{"formula": "Si dangling-bond defect with one Si–O and two Si–Si back bonds near the interface of the HfO2/nitrided SiO2 bilayer on (001)-oriented Si", "case": "0.4 Å into the Si from interface 4, the lower (001) face of Si against SiO2, total charge 0, reaction: Si• + H2 → Si-H + H", "xc": "HISS", "remark": "one path at one site in one model; the same calculation in HSE06 missed its lab check", "reaction energy from isolated reactants to isolated products [eV]": 0.81}